First-principles data

Within DFT (PBEsol), a sheet of germanium monoselenide (uniaxially strained by +1.5% along a shortest lattice vector) is found to have a strain-induced change in total energy of 1.166 meV per atom and a 2D uniaxial stress σ (positive in tension) of 0.625 N/m.